- Co2Pt4Ni3 (space group C2/m): MACE-MPA-0 (machine-learned potential) incompressibility 220 GPa